First-principles data

Q: What does r2SCAN+rVV10 give for bis(hexafluoroacetylacetonato)copper adsorbed on a full inhibitor layer of aniline (bound by aniline → C6H6N* + ½ H2; 1.9 per nm²), less one molecule per cell, on bare ruthenium(0001) (surface cell area 1.57 nm²)?
A: The minimum C(molecule)–Ru(surface) distance is 2.14 angstrom, the minimum O(molecule)–Ru(surface) distance is 2.02 angstrom, the shortest Cu–N distance between the molecule and an inhibitor (Cu in the molecule, N in the inhibitor) is 1.90 angstrom, the z-position of the precursor Cu relative to the top heavy atom of the undisturbed layer is 0.4 angstrom and the Q_Bader(adsorbate) is -1.45 e.